r2SCAN meta-GGA predicts that Co4NiPd (space group Amm2, no. 38) has a crystal density of 9.68 g/cm3, a formation energy with respect to competing phases of 60 meV per atom, a cohesive energy of 4.57 eV per atom and a DOS(E_F) of 0.56 per eV per atom.
PBE+U predicts that Ba2NiSnO6 (space group Fm-3m, no. 225) has a crystal density of 6.46 g/cm3 and a DOS(E_F) of 0.60 per eV per atom.
r2SCAN meta-GGA gives LiCuCoF6 (space group P42nm, no. 102) a crystal density of 4.26 g/cm3, a formation energy with respect to competing phases of 5 meV per atom and a cohesive energy of 4.01 eV per atom.
r2SCAN+rVV10 predicts that Ni(NH3)2Br2 (space group Imm2) has a crystal density of 2.86 g/cm3 and a cohesive energy of 3.38 eV per atom.
r2SCAN meta-GGA predicts that ScNiGeSi (space group Cmcm) has a crystal density of 5.48 g/cm3, a formation energy with respect to competing phases of 98 meV per atom, a cohesive energy of 4.94 eV per atom and a DOS(E_F) of 0.38 per eV per atom.
r2SCAN meta-GGA predicts that CeMnGe (space group P4/nmm, no. 129) has a crystal density of 6.76 g/cm3, a formation energy with respect to competing phases of -29 meV per atom, a cohesive energy of 4.34 eV per atom and a DOS(E_F) of 0.44 per eV per atom.
r2SCAN+rVV10 gives CsRbV2H6 (space group P-6m2) a crystal density of 3.29 g/cm3, a formation energy with respect to competing phases of -29 meV per atom and a cohesive energy of 2.90 eV per atom.
r2SCAN meta-GGA predicts that Tc3Rh (space group Pmm2, no. 25) has a crystal density of 11.76 g/cm3, a cohesive energy of 6.17 eV per atom and a DOS(E_F) of 0.985 per eV per atom.
r2SCAN meta-GGA predicts that LuPtSn (space group F-43m, no. 216) has a crystal density of 11.69 g/cm3, a formation energy with respect to competing phases of 11 meV per atom, a cohesive energy of 5.54 eV per atom and a DOS(E_F) of 0.82 per eV per atom.
GGA-PBE gives ScZrPt (space group Fddd, no. 70) (NSP calculation) a crystal density of 8.93 g/cm3, a cohesive energy of 6.08 eV per atom and a DOS(E_F) of 1.23 per eV per atom.
r2SCAN meta-GGA predicts that ZrH (space group Pm-3, no. 200) has a crystal density of 6.14 g/cm3, a formation energy with respect to competing phases of 68 meV per atom, a cohesive energy of 4.43 eV per atom and a DOS(E_F) of 0.21 per eV per atom.
r2SCAN meta-GGA predicts that LiFe2Ni6Ge4 (space group P6/mmm, no. 191) has a crystal density of 7.69 g/cm3, a formation energy with respect to competing phases of 73 meV per atom, a cohesive energy of 4.36 eV per atom and a DOS(E_F) of 0.40 per eV per atom.